First-principles data

Within DFT (PBEsol), Cd₄MnSe₂Te₃ [Imm2, orthorhombic] (remark: not the ground state) is found to have an incompressibility of 46 GPa.